First-principles data

1. Al-doped Σ9 (114)[1$\bar{1}$0] symmetric tilt grain boundary in fcc Ir, solute coverage of 0.8 nm⁻²: r²SCAN (remark: this method missed its lab check; a lower structure may exist) segregation energy from its most stable site in bulk Ir (negative if bound) (most stable site) -0.36 eV